At the HSE06 level, RbBaAlF6 [P3m1] shows a computed band gap of 10.20 eV.